{"compound": "YbRhB4", "space_group": "Pbam", "method": "r²SCAN", "volume per atom [Å³ per atom]": 9.9}
{"compound": "MnIn₂O₅", "space_group": "Pnma, no. 62", "method": "r2SCAN+U", "ΔHf [eV atom⁻¹]": -1.88}
{"compound": "K2GaPuBr6", "space_group": "P21/c", "method": "r2SCAN+U", "energy above the hull (EAH) [meV/atom]": 58, "ρ [g/cm³]": 4.08}
{"compound": "Ba₂BiMgO₆", "space_group": "Fm3̄m, no. 225", "method": "r²SCAN", "average Bader charge of Ba [e]": 1.59, "average Bader charge of Bi [e]": 2.60, "average Bader charge of Mg [e]": 1.77, "average Bader charge of O [e]": -1.26}
{"compound": "CaMg₁₄Ti", "space_group": "Pm, no. 6", "method": "r²SCAN", "average Bader charge of Ca [e]": 1.13, "average Bader charge of Mg [e]": 0.05, "average Bader charge of Ti [e]": -1.76}
{"compound": "Rh₂ZnGa", "space_group": "Pmma, no. 51", "method": "r²SCAN", "ε2 at 3 eV excluding the intraband (Drude) term": 12, "ε2 at 5 eV excluding the intraband (Drude) term": 4.4}
{"compound": "ScMgInGa", "space_group": "Pmmm, no. 47", "method": "r²SCAN", "mean Bader atomic volume of scandium [Å³]": 12.9, "mean Bader atomic volume of magnesium [Å³]": 7.0, "mean Bader atomic volume of indium [Å³]": 31.4, "mean Bader atomic volume of gallium [Å³]": 28.3}
{"compound": "K₃PtHS₂O₆Cl₂", "space_group": "Cmc2₁, no. 36", "method": "r²SCAN", "hole effective mass along the c axis [m0]": 8.1}